Computed values

Q: What does transition-state theory on RPBE//r2SCAN+rVV10 give for the etch step (*Si)SiF3 + HF(g) + H2O(g) → *SiH + H2O(g) + SiF4(g) (HF breaking the last Si-Si back bond, with H2O as the proton's relay) on H-covered Si(111) with one adatom bound to each topmost Si (1.15 nm² cell) (remark: r2SCAN+rVV10 missed its lab check on barriers; a lower path may exist)?
A: The log10 of the rate constant of crossing the barrier in s⁻¹ (from the adsorbed state, 25 °C) is -19.7.

Task: estimate the transition-state theory on HSE06-D3(BJ)//r2SCAN+rVV10 result for the etch step (*Si)SiCl3 + Cl(g) → *Si• + SiCl4(g) (Cl• breaking the last Si-Si back bond; once the site has reacted with 2 Cl2) on Si0.5Ge0.5(100) (2×1) reconstruction with one Cl on each atom of the dimers (1.22 nm² cell) (remark: this method missed its lab check on barriers; includes the strain of a crowded layer; one random arrangement of the alloy; semilocal DFT tends to lower or remove radicals' barriers).
Answer: log10 of the rate constant of crossing the barrier in s⁻¹ (from the adsorbed state, 25 °C) 2.0, log10 of the rate constant of crossing the barrier in s⁻¹ (from the adsorbed state, 250 °C) 6.4 and log10 of the rate constant of crossing the barrier in s⁻¹ (from the adsorbed state, 600 °C) 8.8

Q: What does transition-state theory on ωB97M-V//r2SCAN+rVV10 with a CCSD(T) cluster correction give for the reaction O-SiH2(NHtBu)* + H2O → O-SiH2(OH)* + tBuNH2 (co-reactant's ligand exchange; following O-H* + SiH2(NHtBu)2 → O-SiH2(NHtBu)* + tBuNH2; the grafted Si is bonded to one O of the surface) on a-SiO2 with 4.1 OH/nm² (1.45 nm² cell) (remark: r2SCAN+rVV10 missed its lab check on barriers; a higher saddle may lie on the way; one patch of a glass that a learned potential made)?
A: The log10 of the rate constant of crossing the barrier in s⁻¹ (from the adsorbed state, 300 °C) is 11.2 and the log10 of the rate constant of crossing the barrier in s⁻¹ (from the adsorbed state, 400 °C) is 11.5.